Computed values

formula & space group & case & functional & ⁶⁹Ga quadrupolar coupling constant C$_{Q}$ [MHz] & Voronoi spin population of the atom [electrons] \\
\hline
wurtzite GaN & P63mc & Ca on Ga's site next to interstitial F, charge -1, spin 1/2, about C1 symmetry, nucleus: Ga with 4 N at 1.89 to 1.94 Å, 1.89 Å from the atom with the most spin & DD-PBE0 on HSE06 geometries & 18.6 & -0.001 \\